crystal  space group  case  functional  remark  mean electron mass [electron masses]
AgLiTa2O6  Cmmm, no. 65  external pressure of 6 GPa  DFT-PBE  -  0.41
HfZrTi2O8  P422  -4.5% uniaxial strain along [110], other dimensions held  DFT (r2SCAN)  doubtful  3.40
ScAlO3  R32, no. 155  external pressure of 8 GPa  DFT-PBEsol  doubtful  1.80
PbSe  -  sheet, -1% biaxial strain in its plane  DFT (LDA)  -  0.09